With DFT-PBEsol, we obtain for HfNi2Si2 (space group I4/mmm, #139) (at 20 GPa) an electronic DOS in a window of about ±0.2 eV centered on the Fermi energy of 0.530 states/eV per atom.